According to r2SCAN+rVV10, MgMnO3 ilmenite has an incompressibility of 189 GPa. According to GW (G0W0@r2SCAN), Ca1 O7 Ti3 [Pnma] (start: r²SCAN) has a calculated band gap of 5.76 eV.